Ba2RuTaO6 in P4/mmm / DFT (PBE) / N(E) within ~0.2 eV of E_F 0.283 states/eV per atom / DOS spin polarization near E_F -28.27 % / highest spin moment of any atom 0.757 μ_B
zinc germanium nitride (ZnGeN2) in P-6m2, at 6 GPa / PBE+D3(BJ) / a 3.220 Å / lattice parameter c 5.370 Å / volumetric mass density 5.718 g/cm³ / average nearest-neighbor distance ⟨d_NN⟩ 1.859 Å / shortest center-to-vertex distance in the N coordination polyhedron 1.859 Å / distance from nitrogen to the furthest atom in its first coordination sphere 1.859 Å
kalsilite (KAlSiO4) in P63 / WC (remark: doubtful: it includes the strain energy of another functional's geometry) / formation energy per atom -2.81 eV atom⁻¹; vs experimental value: formation enthalpy = -3.1308 eV/atom (kalsilite, 298 K)
lanthanum lutetium oxide (LaLuO3) in R-3c / MACE-MPA-0 (machine-learned potential) (remark: without LO-TO splitting) / highest phonon wavenumber at q = 0 (without LO–TO splitting) 633 cm^-1
tetragonal Be12Ti / PET-OMat-S (machine-learned potential) / formation energy per atom -0.18 eV atom⁻¹
Cd3Se3O10 in P2_1, -4.5% (010) biaxial strain / PET-MAD-S 1.6 (machine-learned potential) / energy difference ΔE with respect to the unstrained lattice 18.31 meV/atom / mean in-plane stress (negative in compression) -4.902 GPa
VCrSe2 in C2/m / DFT (PBE) / volume per atom 18.1 A^3/atom
Sc2Bi2As3Cl3 in C2/m / PBE+D3(BJ) / volume per atom 26.4 A^3/atom
fcc iridium, +1.5% (111) biaxial strain / SevenNet-0 (machine-learned potential) / energy difference ΔE with respect to the unstrained lattice 7.066 meV/atom / mean in-plane stress (negative in compression) 5.002 GPa
Mg3GaAlO6 in R3m, +0.5% uniaxial strain parallel to [0001] / DFT (PBE) / volume per atom 11.2 A^3/atom
InGa2SbN4 in P-42m / DFT (PBE) / volumetric mass density 6.174 g/cm³ / average nearest-neighbor distance ⟨d_NN⟩ 2.066 Å / a 4.829 Å / lattice parameter c 4.983 Å / mean distance d_avg of the 4 nearest atoms from the Sb site 2.249 Å
YSc7N8 in Cmmm / SevenNet-0 (machine-learned potential) / lowest optical phonon frequency at Γ (imaginary shown as negative) 161.8 cm^-1
GeZnO2 in P3m1 / DFT (PBE) / lowest optical phonon frequency at Γ (imaginary shown as negative) 47.27 cm^-1
ordered W0.5Mo0.5Se2, sheet, uniaxial strain ε_xx = +2.25%, x ∥ shortest lattice vector / GFN1-xTB (tight binding) / calculated minimum direct band gap 1.524 eV
AgCuNiSn in F-43m, +1.5% (001) biaxial strain / PET-MAD-S 1.6 (machine-learned potential) / volume per atom 15.0 A^3/atom
NiCu in Pm-3m / DFT (PBEsol) / net spin moment 0.10 μB per atom